Within hybrid DFT (HSE06), tetragonal FeMoO4F (space group P4/nmm, no. 129) is found to have a calculated band gap of 3.30 eV.

Hf$_{2}$Cr$_{3}$Si (space group P6$_{3}$/mmc, no. 194) was studied in DFT (r2SCAN), where its calculated band gap equals 0.00 eV.